Simulation summary

Formula & Case & Theory & Remark & Binding energy offset of the hafnium 4f7/2 photoemission peak from the substrate's own peak [eV] \\
\hline
clean monoclinic HfO2(001) slab & surface Hf atom (bonded to 5 O, and to 2 F of the adsorbate; 1.1 Å below the adsorbate-free surface's top heavy atom) beside reacted NF3 (split into N (on O) and 3 × F (on Hf)), coverage 0.95 per nm² & HSE06 ΔSCF on r²SCAN+rVV10 geometries & its lab check passed, but had no case like this; the surface is metastable, as it has a lower form; other products may be lower; less sure for a transition metal in a compound & 0.43 \\